DFT results

- chlorine diffusing along a symmetric Σ3 (112)[1$\bar{1}$0] tilt boundary in FCC iridium: r2SCAN meta-GGA (remark: this method missed its lab check) Cl–V pair migration energy along [1$\bar{1}$0] (Ir sites) 2.15 eV, Cl–V pair migration energy along [11$\bar{1}$] (Ir sites) 2.26 eV, E$_{m}$(Cl_i) along [1$\bar{1}$0], interstitial or interstitialcy 1.11 eV, E$_{m}$(Cl_i) along [11$\bar{1}$], interstitial or interstitialcy 3.03 eV